| crystal | space group | theory | lowest Γ-point phonon frequency excluding acoustic modes (imaginary reported as negative) [cm^-1] |
|---|---|---|---|
| Mg1 Rb2 S4 Si1 | I4̄2m | PET-OMAD-S (machine-learned potential) | 57.75 |